First-principles data

crystal	system	functional	remark	adsorption energy (negative if bound) [eV]
NEt3 adsorbed on amorphous SiO2 with 4.1 OH per nm²	coverage 0.69 per nm², intact	r2SCAN+rVV10	this method missed its lab check; one small patch, and a learned potential made the glass; the surface is metastable, as it has a lower form; at best metastable, as a reacted form is lower in r2SCAN+rVV10	-1.03